Computed values

formula & space group & system & functional & average DOS within approximately ±0.4 eV of the Fermi level [states/eV per atom] \\
\hline
Ir2Ru3 & P-6m2 & manganese substitutional on iridium (site 2 of 2), 25% Mn-doped & vdW-DF3-opt1 & 0.923 \\